rhombohedral DyKS2 (R-3m, No. 166), (10-14) surface plane / r2SCAN+rVV10 (remark: 4f levels left out) / IE (semilocal DFT) 5.10 eV / E_vac − E_CBM (semilocal DFT) 2.49 eV
Li2CaGeO4 (I-42m), (100) surface / r²SCAN / IE (semilocal DFT) 8.00 eV / E_vac − E_CBM (semilocal DFT) 2.88 eV